{"formula": "monoclinic S2 Se6 Sn2 Ti1 Zr1", "sg": "Cm", "xc": "B1WC", "remark": "doubtful: it includes the strain energy of another functional's geometry", "mixing energy relative to TiSnSSe3 and ZrSnSSe3 in the P3m1 structure [meV per atom]": 2.681}